Simulation summary

1. α-cristobalite SiO2(101) with 4.9 single silanols per nm², band of the C-C stretch of CH3 bonded to C (mixed with the rock of CH3 bonded to C; the higher in wavenumber of 2 such; 3 modes per cell) at the reacting site after the step O-H* + Hf(OiPr)4 → O-Hf(OiPr)3* + iPrOH, 1.6 nm² cell: PBEsol (remark: not checked against measurements; another conformer than in r2SCAN+rVV10; the product may have lower forms; rough, from few k-points) infrared band strength per cell, summed over the two in-plane axes 69 km/mol
2. hydrogen-covered silicon (110), band of the bend of GeH bonded to three Si (4 modes per cell) at the reacting site before the step H* + H* → H2(g) (at two top atoms that face each other across a trough (Ge-H and Ge-H)), 1.3 nm² supercell: rev-vdW-DF2 (remark: not checked against measurements) IR intensity per cell with the field normal to the surface 2.1 km/mol
3. hydroxylated monoclinic HfO2(001), with 7.6 bridging OH per nm², band of the Mo-O stretch of O bonded to Hf and Mo (one mode per cell) at the reacting site after the step O-H* + MoO2Cl2 → O-MoO2Cl* + HCl, 1.1 nm² cell: PBEsol (remark: not checked against measurements; the product may have lower forms) IR intensity per cell with the field normal to the surface 24 km/mol